{"compound": "α-strontium metasilicate", "method": "Boltzmann equation in r2SCAN", "relative coherence contribution to the lattice thermal conductivity at 300 K (BTE, r2SCAN) [%]": 11.39, "κ_L,max/κ_L,min at 300 K (r2SCAN, BTE)": 1.41, "minimum over directions of the r2SCAN lattice thermal conductivity (LTC) at 300 K [W/(m K)]": 2.63, "average relative linewidth ⟨Γ/ω⟩ at 300 K from the r2SCAN phonon Boltzmann equation [%]": 2.23, "BTE-calculated mean phonon thermal conductivity κ_ph at 300 K using the r²SCAN functional [W/(m K)]": 3.00}
{"compound": "Y6CdIn5", "space_group": "Immm", "method": "DFT-r2SCAN", "magnetic moment [μB/atom]": 0.00}
{"compound": "fluorcaphite (SrCa4P3O12F)", "system": "(0001) face", "method": "DFT-r2SCAN", "E_surf [J/m2]": 0.70}
{"compound": "Ga2SiO5", "space_group": "P-1", "method": "DFT-r2SCAN", "high-frequency dielectric constant ε_∞ (r2SCAN)": 3.38}
{"compound": "Sc2CuKSe4", "space_group": "Cmcm, orthorhombic", "method": "a photodiode's simulation (drift-diffusion, with HSE06's gap and AMSET on r2SCAN's bands)", "saturation current density J_sat [A/cm²]": 2587.3, "photodiode quantum efficiency (QE) at 470 nm [%]": 98}
{"compound": "Mg3TeO6", "space_group": "R-3", "system": "(11-20) surface", "method": "DFT-r2SCAN", "E_surf [J/m2]": 1.32}
{"compound": "ordered CuIn0.5Al0.5Te2", "space_group": "I-4, tetragonal", "method": "strained cells' stresses (r2SCAN+rVV10)", "longitudinal elastic constant c_l (input to AMSET) [GPa]": 87}
{"compound": "SnNiCu2O4", "space_group": "P2/m, monoclinic", "system": "gap: own, wavelength: 248, period: 100, width: 30, height: 150", "method": "Meep, on r2SCAN", "ER of the wire-grid polarizer (WGP) at 248 nm [dB]": 15.4, "transmittance of the wire-grid polariser at a wavelength of 248 nm [%]": 44}
{"compound": "IrSnSe", "space_group": "P2_1/c, monoclinic", "method": "G0W0 from r2SCAN (with r2SCAN's spin-orbit coupling added)", "theoretical smallest direct gap from G0W0 with spin-orbit coupling [eV]": 1.10, "theoretical difference between the direct and fundamental band gaps (G0W0+SOC) [eV]": 0.26}
{"compound": "Ta3NaO8", "space_group": "Ibam, orthorhombic", "method": "DFT-HSE06", "theoretical bandgap energy [eV]": 4.27}
{"compound": "Sn2MgO3", "space_group": "Cmcm, orthorhombic", "method": "HSE06, on the structure from r2SCAN+rVV10", "high-frequency dielectric constant (HSE06)": 5.83}
{"compound": "(22-1)-oriented Sn6Te5 surface", "space_group": "C2/m, monoclinic", "method": "r2SCAN+rVV10", "remark": "perhaps lowered by a distortion", "E_surf [J/m2]": 0.23}